Calculated properties

A substitutional cadmium impurity at the silver site (next to 6 Ag and 6 Co) in Co₅Ag₂Cu in P3m1 (25% Cd-doped) was studied in HSE06 (remark: doubtful: the cell isn't fully relaxed), where its electronic density of states near the Fermi level (within about 0.4 eV) equals 0.250 states/eV per atom, its DOS spin polarization near EF equals -9.99 %, its net spin magnetisation per cell equals 20.61 μB and its largest single-site spin moment (m_max) equals 2.265 μB. A substitutional vanadium impurity at the niobium site (site 2 of 2) in Nb₂TiSiC₄ in P3m1 (1/8 substitution) was studied in WC, where its electronic density of states near the Fermi level (within about 0.4 eV) equals 0.437 states/eV per atom. A substitutional chlorine impurity at the oxygen site (next to 4 Ga) in CuGa₅O₈ in F4̄3m (1/16 substitution) was studied in LDA, where its electronic density of states near the Fermi level (within about 0.4 eV) equals 0.128 states/eV per atom, its net spin magnetisation per cell equals 0.001 μB and its largest single-site spin moment (m_max) equals 0.000 μB. A substitutional hafnium impurity at the zirconium site in ZrTaCo₄ in F4̄3m (1/4 substitution) was studied in r2SCAN, where its electronic density of states near the Fermi level (within about 0.4 eV) equals 1.041 states/eV per atom, its DOS spin polarization near EF equals 3.35 %, its net spin magnetisation per cell equals 19.93 μB and its largest single-site spin moment (m_max) equals 1.448 μB. Mn2Co4SiGe in P4/mmm was studied in BEEF-vdW, where its electronic density of states near the Fermi level (within about 0.4 eV) equals 0.342 states/eV per atom, its DOS spin polarization near EF equals 77.65 % and its largest single-site spin moment (m_max) equals 3.079 μB. In₆Ga in C2/m was studied in HSE06, where its electronic density of states near the Fermi level (within about 0.4 eV) equals 0.353 states/eV per atom. A substitutional cadmium impurity at the gold site (site 3 of 4) in Au₄In₃Sb₃ in P3m1 (8.33% Cd-doped) was studied in vdW-DF-cx (remark: doubtful), where its electronic density of states near the Fermi level (within about 0.4 eV) equals 0.368 states/eV per atom. Within HISS, neutral interstitial boron in SrMg₈Ir₄ in I4/mmm (52-atom supercell) (remark: doubtful: the cells may differ in a second way, such as a distortion that only some of them made, so their differences needn't come from the stated change) is found to have an electronic density of states near the Fermi level (within about 0.4 eV) of 0.353 states/eV per atom. Within PBEsol, GaB₄P₅ in R3m (remark: doubtful: the average over energy may be far from the value at the Fermi level itself, and can even change the other way) is found to have an electronic density of states near the Fermi level (within about 0.4 eV) of 0.107 states/eV per atom. Within LDA, Sr5Au2Sn5 in C2/m is found to have an electronic density of states near the Fermi level (within about 0.4 eV) of 0.559 states/eV per atom. Within r2SCAN, a substitutional titanium impurity at the hafnium site (3-fold site) in Hf₄CrN₃ in P6₃/mmc (12.5% Ti-doped) is found to have an electronic density of states near the Fermi level (within about 0.4 eV) of 0.392 states/eV per atom, a DOS spin polarization near EF of 25.30 %, a net spin magnetisation per cell of 5.755 μB and a largest single-site spin moment (m_max) of 3.177 μB. A neutral platinum monovacancy (site 3 of 5) in TaFePt₁₄ in P4/mmm (32-atom supercell) was studied in r2SCAN, where its electronic density of states near the Fermi level (within about 0.4 eV) equals 0.987 states/eV per atom, its DOS spin polarization near EF equals -5.15 % and its largest single-site spin moment (m_max) equals 3.580 μB. A substitutional vanadium impurity at the niobium site (4-fold site) in pentaniobium trisilicide in Fmmm (1/20 substitution) was studied in r2SCAN, where its electronic density of states near the Fermi level (within about 0.4 eV) equals 0.408 states/eV per atom. Within BLYP, a substitutional molybdenum impurity at the hafnium site (site 4 of 4) in Hf₄Ti₃CN₆ in R3m (25% Mo-doped) is found to have an electronic density of states near the Fermi level (within about 0.4 eV) of 0.434 states/eV per atom. A neutral nickel monovacancy (8-fold site) in BaNi₄Ga₆ in P6̄m2 (33-atom supercell) was studied in r2SCAN+rVV10, where its electronic density of states near the Fermi level (within about 0.4 eV) equals 0.421 states/eV per atom. Within HSE06, La₂PdZn in P2₁/m is found to have an electronic density of states near the Fermi level (within about 0.4 eV) of 0.750 states/eV per atom. A neutral oxygen monovacancy in BaPtBiO₆ in P312 (27-atom supercell) was studied in PBEsol, where its electronic density of states near the Fermi level (within about 0.4 eV) equals 0.498 states/eV per atom. K substituting for Ba in Ba2AuAg3Sn4 in C222 (1 in 6) was studied in PBEsol, where its electronic density of states near the Fermi level (within about 0.4 eV) equals 0.465 states/eV per atom. VWMoRu in F4̄3m was studied in LDA, where its electronic density of states near the Fermi level (within about 0.4 eV) equals 1.050 states/eV per atom. In substituting for Al in V2Ir3Al in P4/mmm (1 in 4) was studied in BEEF-vdW, where its electronic density of states near the Fermi level (within about 0.4 eV) equals 0.855 states/eV per atom. A substitutional tungsten impurity at the tantalum site in MgTiTa in P4/nmm (1/8 substitution) was studied in HSE06, where its electronic density of states near the Fermi level (within about 0.4 eV) equals 0.631 states/eV per atom. Within HSE06, a substitutional palladium impurity at the cobalt site in Co₂ZrSi₂ in I4/mmm (1/10 substitution) is found to have an electronic density of states near the Fermi level (within about 0.4 eV) of 0.306 states/eV per atom. A substitutional manganese impurity at the indium site (11-fold site) in Ni₂In₃ in P3̄m1 (1/18 substitution) was studied in r2SCAN (remark: doubtful: the average over energy may be far from the value at the Fermi level itself, and can even change the other way), where its electronic density of states near the Fermi level (within about 0.4 eV) equals 0.351 states/eV per atom. Within PBEsol, a substitutional copper impurity at the palladium site in MgRh₂PdB in P2/m (1/6 substitution) is found to have an electronic density of states near the Fermi level (within about 0.4 eV) of 0.716 states/eV per atom.